DFT results

Formula  Case  Functional  Remark  Result
CH2OH(ad) on a Ru(10-15) slab preloaded with 1.8 C5H4Et groups per nm²  in-plane cell area 1.69 nm²  optB88-vdW//rev-vdW-DF2  the same calculation in rev-vdW-DF2 missed its lab check on clean surfaces  reaction energy to form it from the gases CH4, H2O and H2 0.69 eV
atom of oxygen bound to the aluminum-terminated (100) face of RuAl already covered with 11.2 CO units per square nanometer  in-plane cell area 1.07 nm²  RPBE//rev-vdW-DF2  the same calculation in rev-vdW-DF2 missed its lab check on clean surfaces; the layer rearranges into a higher form than its reference, and a lower one may exist  formation energy relative to H2O(g) and H2(g) 0.80 eV; weakening of adsorption relative to the clean surface (positive if weaker) 1.62 eV